First-principles data

formula; symmetry; case; theory; remark; result
Nb₃Co₂Cu; P3̄m1, No. 164; +1% [112̄0] uniaxial strain; HISS; -; "density of states within about 0.2 eV of the Fermi energy 0.493 states/eV per atom; energy relative to the unstrained structure 1.194 meV atom⁻¹; stress along the uniaxial loading direction (positive for tension) 2.715 GPa"
ordered Hf₀.₂₅Zr₀.₇₅IrAs; P4̄3m, No. 215; -; r2SCAN; -; "D_calc 11.03 g/cm³; mean distance to the closest neighbouring atom 2.645 Å; lattice parameter a 6.117 Å; average distance d_avg from Zr to the 4 nearest atoms 2.652 Å; average distance d_avg from Hf to the 4 nearest atoms 2.639 Å"
CaAl₂TiO₆; R3, No. 146; -; r2SCAN+D3(BJ)-ATM; doubtful; directionally averaged hole effective mass (harmonic mean) 2.083 m_e
Na₂CaHfTe₄; P2/m, No. 10; -; r2SCAN; -; computed Eg^dir 0.567 eV
TeAsI; P3m1, No. 156; -; PET-MAD-S 1.6+D3(BJ) (machine-learned potential); without LO-TO splitting; highest-frequency Γ mode without LO–TO splitting 215 1/cm
YMoPb; P4/nmm, No. 129; -; PBEsol; -; V/N 22 Å3/atom
ordered Mg₀.₂Hg₀.₈S₀.₈Se₀.₂; R3m, No. 160; +1.6% biaxial strain parallel to (0001); PBEsol; without LO-TO splitting; highest-frequency Γ mode without LO–TO splitting 342 1/cm
Li₄RaSb₂; R3̄m, No. 166; +1% biaxial strain parallel to (0001); PET-MAD-S 1.6 (machine-learned potential); -; "energy relative to the unstrained structure 1.078 meV atom⁻¹; half-trace of the in-plane stress tensor (compression negative) 0.658 GPa"
Pb₂CdSnSe₄; R3̄m, No. 166; -; HSE06; -; computed Eg^dir 0.613 eV
Y₄Te₃S₄; C2/m, No. 12; -; r2SCAN; without LO-TO splitting; highest-frequency Γ mode without LO–TO splitting 320 1/cm
CsGaH₄; F4̄3m, No. 216; -; r2SCAN; -; "lattice parameter a 7.891 Å; D_calc 2.793 g/cm³; mean distance to the closest neighbouring atom 1.870 Å"
Pd₉AlIn₂; Immm, No. 71; +2.4% (001) biaxial strain, out-of-plane dimension fixed; PBEsol; -; "density of states within about 0.4 eV of the Fermi energy 0.604 states/eV per atom; energy relative to the unstrained structure 19.41 meV atom⁻¹; half-trace of the in-plane stress tensor (compression negative) 7.915 GPa"